Calculated properties

intermediate in the aqueous cleavage of the Sn-N bond of Sn(OH)3-NHSn(OH)3 (a cluster model of the oxidised surface of a nitride of Sn) by H3PO4, 3 further explicit waters, etchant at 1 mol/L, a path on which the metal first binds the new group; at this point: with the bond whole and a new group other than water on the metal | ωB97M-V/SMD//B3LYP-D4 | Sn-N Wiberg bond order (bond to the leaving group) 0.43 | intrinsic atomic orbital charge on the central Sn 1.93 e | intrinsic atomic orbital charge on the leaving N -0.94 e
intermediate in the aqueous cleavage of the Sn-N bond of Sn(OH)3-NHSn(OH)3 (a cluster model of the oxidised surface of a nitride of Sn) by F⁻, 3 further explicit waters, etchant at 1 mol/L, a path on which the metal first binds the new group; at this point: with the bond whole and a new group other than water on the metal | ωB97M-V/SMD//B3LYP-D4 | Sn-N Wiberg bond order (bond to the leaving group) 0.50 | intrinsic atomic orbital charge on the central Sn 1.95 e | intrinsic atomic orbital charge on the leaving N -0.95 e | Sn-F Wiberg bond order (new bond) 0.44